[r2SCAN meta-GGA] VO (No. 57): largest local moment = 1.97 μB, spontaneous magnetization = 0.00 T, energy of the lowest non-ferromagnetic order relative to the ferromagnetic state = -501 meV per magnetic atom
[r2SCAN+rVV10] Bi2CuCoO6 (No. 146): largest local moment = 0.79 μB, spontaneous magnetization = 0.21 T, spin polarization ratio at the Fermi energy (absolute value) = 100 %, energy of the lowest non-ferromagnetic order relative to the ferromagnetic state = 36 meV per magnetic atom
[r2SCAN meta-GGA] Li12LaMg16 (No. 217): largest local moment = 0.46 μB, spontaneous magnetization = 0.00 T, spin polarization ratio at the Fermi energy (absolute value) = 0.0 %, energy of the lowest non-ferromagnetic order relative to the ferromagnetic state = -24.3 meV per magnetic atom
[r2SCAN+U+rVV10] MnPoBr6 (No. 43) (remark: the magnetic order is undecided): largest local moment = 4.56 μB, spontaneous magnetization = 0.00 T, energy of the lowest non-ferromagnetic order relative to the ferromagnetic state = 0.0 meV per magnetic atom
[r2SCAN meta-GGA] NiIrZnGa (No. 216): largest local moment = 0.11 μB, spontaneous magnetization = 0.03 T, spin polarization ratio at the Fermi energy (absolute value) = 6 %, energy of the lowest non-ferromagnetic order relative to the ferromagnetic state = 0.0 meV per magnetic atom
[r2SCAN meta-GGA] Cs2Pd3ZrF12 (No. 166): largest local moment = 1.39 μB, spontaneous magnetization = 0.07 T, energy of the lowest non-ferromagnetic order relative to the ferromagnetic state = -35 meV per magnetic atom
[r2SCAN meta-GGA] NaNb2O4 (No. 25): largest local moment = 0.14 μB, spontaneous magnetization = 0.07 T, spin polarization ratio at the Fermi energy (absolute value) = 62 %, energy of the lowest non-ferromagnetic order relative to the ferromagnetic state = 0.0 meV per magnetic atom
[r2SCAN meta-GGA] Ca2MnCuSi2 (No. 115): largest local moment = 3.66 μB, spontaneous magnetization = 0.39 T, spin polarization ratio at the Fermi energy (absolute value) = 99 %, energy of the lowest non-ferromagnetic order relative to the ferromagnetic state = 6 meV per magnetic atom
[r2SCAN+U] Fe2O3 (Cmc21): largest local moment = 3.63 μB, spontaneous magnetization = 0.00 T, energy of the lowest non-ferromagnetic order relative to the ferromagnetic state = -333.9 meV per magnetic atom [measured: Fe2O3 (maghemite (γ)): saturation magnetisation = 0.528 T; Fe2O3 (α, R-3c): ordered moment = 4.9 μB (for Fe)]
[r2SCAN meta-GGA] Mn2Co2As2N (I4/mmm): largest local moment = 3.00 μB, spontaneous magnetization = 0.00 T, spin polarization ratio at the Fermi energy (absolute value) = 0.0 %, energy of the lowest non-ferromagnetic order relative to the ferromagnetic state = -122.1 meV per magnetic atom
[HSE06 hybrid DFT] RbV2HS2 (No. 123): largest local moment = 1.83 μB, spontaneous magnetization = 0.00 T, energy of the lowest non-ferromagnetic order relative to the ferromagnetic state = -843 meV per magnetic atom
[r2SCAN+U+rVV10] Ra2CrWO6 (No. 139): largest local moment = 2.42 μB, spontaneous magnetization = 0.00 T, energy of the lowest non-ferromagnetic order relative to the ferromagnetic state = -78 meV per magnetic atom
[r2SCAN meta-GGA] Li4Cr2H13 (No. 1): largest local moment = 1.13 μB, spontaneous magnetization = 0.00 T, energy of the lowest non-ferromagnetic order relative to the ferromagnetic state = -1 meV per magnetic atom
[r2SCAN meta-GGA] alpha-AgF2: largest local moment = 0.48 μB, spontaneous magnetization = 0.00 T, energy of the lowest non-ferromagnetic order relative to the ferromagnetic state = -53 meV per magnetic atom [measured: ordered moment = 0.66 μB (orthorhombic, for Ag, 4.2 K)]
[r2SCAN+rVV10] BiMnO2F2 (No. 15) (remark: the magnetic order is undecided): largest local moment = 3.24 μB, spontaneous magnetization = 0.00 T, energy of the lowest non-ferromagnetic order relative to the ferromagnetic state = 0.0 meV per magnetic atom
[r2SCAN+U] NiB2O4 (C2): largest local moment = 1.68 μB, spontaneous magnetization = 0.00 T, energy of the lowest non-ferromagnetic order relative to the ferromagnetic state = -7 meV per magnetic atom
[r2SCAN meta-GGA] KBaFe4As4 (Cmmm): largest local moment = 2.92 μB, spontaneous magnetization = 0.00 T, spin polarization ratio at the Fermi energy (absolute value) = 0.0 %, energy of the lowest non-ferromagnetic order relative to the ferromagnetic state = -254 meV per magnetic atom
[r2SCAN meta-GGA] K2Cu2TeO6 (C2/m): largest local moment = 0.65 μB, spontaneous magnetization = 0.00 T, energy of the lowest non-ferromagnetic order relative to the ferromagnetic state = -15 meV per magnetic atom
[r2SCAN meta-GGA] Co2Ni (No. 71): largest local moment = 1.96 μB, spontaneous magnetization = 1.59 T, spin polarization ratio at the Fermi energy (absolute value) = 75 %, energy of the lowest non-ferromagnetic order relative to the ferromagnetic state = 133.6 meV per magnetic atom
[DFT (PBE)] VF2 (P42/mnm): largest local moment = 2.22 μB, spontaneous magnetization = 0.00 T, energy of the lowest non-ferromagnetic order relative to the ferromagnetic state = -23 meV per magnetic atom
[r2SCAN meta-GGA] Mn3Si (No. 223): largest local moment = 2.92 μB, spontaneous magnetization = 0.00 T, spin polarization ratio at the Fermi energy (absolute value) = 0.0 %, energy of the lowest non-ferromagnetic order relative to the ferromagnetic state = -192 meV per magnetic atom [measured: Mn3Si (D0_3, Fm-3m): ordered moment = 0.19 μB (for Mn, 4.2 K, B/D sites)]
[r2SCAN meta-GGA] Na3TcCl6 (No. 148) (remark: the magnetic order is undecided): largest local moment = 1.45 μB, spontaneous magnetization = 0.00 T, energy of the lowest non-ferromagnetic order relative to the ferromagnetic state = -1 meV per magnetic atom
[r2SCAN meta-GGA] RbIrF7 (P312): largest local moment = 1.10 μB, spontaneous magnetization = 0.00 T, spin polarization ratio at the Fermi energy (absolute value) = 0.0 %, energy of the lowest non-ferromagnetic order relative to the ferromagnetic state = -3 meV per magnetic atom
[r2SCAN+U] Cs2NiPdF6 (No. 225): largest local moment = 1.71 μB, spontaneous magnetization = 0.00 T
[r2SCAN meta-GGA] CaMn2Si2C (P4/mmm): largest local moment = 2.49 μB, spontaneous magnetization = 0.00 T, spin polarization ratio at the Fermi energy (absolute value) = 0.0 %, energy of the lowest non-ferromagnetic order relative to the ferromagnetic state = -31 meV per magnetic atom
[r2SCAN meta-GGA] CsCrICl2 (No. 140): largest local moment = 3.47 μB, spontaneous magnetization = 0.30 T, spin polarization ratio at the Fermi energy (absolute value) = 100 %, energy of the lowest non-ferromagnetic order relative to the ferromagnetic state = 11 meV per magnetic atom
[HSE06 hybrid DFT] CsSrCrUO6 (No. 216): largest local moment = 2.50 μB, spontaneous magnetization = 0.00 T, energy of the lowest non-ferromagnetic order relative to the ferromagnetic state = -4 meV per magnetic atom
[r2SCAN+U] Fe3Br5F2 (P2/m): largest local moment = 3.98 μB, spontaneous magnetization = 0.00 T, energy of the lowest non-ferromagnetic order relative to the ferromagnetic state = -4 meV per magnetic atom
[r2SCAN+U] PtVCl6 (No. 148): largest local moment = 2.28 μB, spontaneous magnetization = 0.00 T, energy of the lowest non-ferromagnetic order relative to the ferromagnetic state = -26 meV per magnetic atom
[DFT (PBE)] MnCo (No. 221): largest local moment = 2.77 μB, spontaneous magnetization = 2.02 T, spin polarization ratio at the Fermi energy (absolute value) = 83 %, energy of the lowest non-ferromagnetic order relative to the ferromagnetic state = 58 meV per magnetic atom
[r2SCAN meta-GGA] GdRu5Si3 (No. 129): largest local moment = 7.07 μB, spontaneous magnetization = 0.44 T, spin polarization ratio at the Fermi energy (absolute value) = 6 %
[r2SCAN meta-GGA] Ba2CuOsO6 (No. 139): largest local moment = 0.78 μB, spontaneous magnetization = 0.22 T, spin polarization ratio at the Fermi energy (absolute value) = 70 %, energy of the lowest non-ferromagnetic order relative to the ferromagnetic state = 6 meV per magnetic atom